| formula | symmetry | theory | result |
|---|---|---|---|
| Nb1 S6 W2 | P-6m2 | rVV10 | density of states within about 0.2 eV of the Fermi energy 0.328 states/eV per atom |
| Sb (antimony) | Pm-3m | r²SCAN+rVV10 | density of states within about 0.2 eV of the Fermi energy 0.470 states/eV per atom; average electron speed at the Fermi level 16.20 10⁵ m/s |